Calculated properties

MoO₂Cl₂/Ru(0001), clean surface, adsorbed without dissociation, 0.99/nm² / r2SCAN+rVV10 (remark: partly dissociated, with a bond stretched by over 18%; at best metastable, as a reacted form is lower in r2SCAN+rVV10) / q_ads (Bader, net): -1.19 e / change in work function on adsorption (ΔΦ): -0.17 eV